Q: What does DFT-PBEsol give for cubic LaYCu2 (Fm-3m)?
A: The incompressibility is 68 GPa.

Task: estimate the PET-OMat-S (machine-learned potential) result for cubic Rb2SnH6 (Fm-3m).
Answer: incompressibility 12 GPa

Q: What does DFT-PBEsol give for monoclinic Sc2Cu2S2TeSe (Cm)?
A: The incompressibility is 64 GPa.

Task: estimate the DFT-PBEsol result for LiScAuAl (F-43m).
Answer: incompressibility 99 GPa

Q: What does DFT-PBEsol give for GdIr2Ga2 (I4/mmm)?
A: The incompressibility is 147 GPa.

Q: What does PET-OMat-S+D3(BJ) (machine-learned potential) give for InSb3SeTe5 (Pm)?
A: The incompressibility is 36 GPa.

Task: estimate the HSE06+D3(BJ) result for monoclinic MgZnHgCl6 (Cm).
Answer: incompressibility 26 GPa

Task: estimate the DFT-PBEsol result for trigonal ZrTiMo (P3m1).
Answer: incompressibility 144 GPa

Q: What does DFT-PBEsol give for trigonal RuCoPbO6 (P312)?
A: The incompressibility is 90 GPa.

Q: What does PET-MAD-S 1.6 (machine-learned potential) give for orthorhombic InGa2B2As5 (Imm2)?
A: The incompressibility is 82 GPa.

Task: estimate the DFT-r2SCAN result for orthorhombic BaSrSi (Pnma).
Answer: incompressibility 29 GPa

Q: What does DFT-PBEsol give for hexagonal Ti6PtAl2 (P-62m)?
A: The incompressibility is 132 GPa.

Q: What does DFT-PBEsol give for trigonal LaPtAsO6 (P312)?
A: The incompressibility is 162 GPa.

Q: What does DFT-PBEsol give for monoclinic Sn3Ge3Se3STe2 (Cm)?
A: The incompressibility is 42 GPa.

Task: estimate the MACE-MPA-0 (machine-learned potential) result for hexagonal Pd2CdZn6 (P-62m).
Answer: incompressibility 88 GPa

Q: What does DFT-r2SCAN give for cubic PtNiSi (F-43m)?
A: The incompressibility is 207 GPa.

Q: What does DFT-PBEsol give for orthorhombic Ba2Mn4PbGe3 (Amm2)?
A: The incompressibility is 56 GPa.

Task: estimate the PET-OMat-S (machine-learned potential) result for orthorhombic ScCoZn (Imma).
Answer: incompressibility 113 GPa

Q: What does DFT-PBEsol give for hexagonal WTaRh6 (P-6m2)?
A: The incompressibility is 308 GPa.

Q: What does rVV10 give for tetragonal Nb3Se2 (I4/mmm)?
A: The incompressibility is 71 GPa.

Q: What does DFT-HSE06 give for monoclinic MoWS6 (C2/m)?
A: The incompressibility is 87 GPa.

Q: What does PET-MAD-S 1.6 (machine-learned potential) give for Au2AgZn4 (R-3m)?
A: The incompressibility is 88 GPa.

Q: What does DFT-PBEsol give for monoclinic Sr2ZrTiO6 (C2/m)?
A: The incompressibility is 170 GPa.

Q: What does PET-OMat-S (machine-learned potential) give for ZrV3C4 (Pmmm)?
A: The incompressibility is 258 GPa.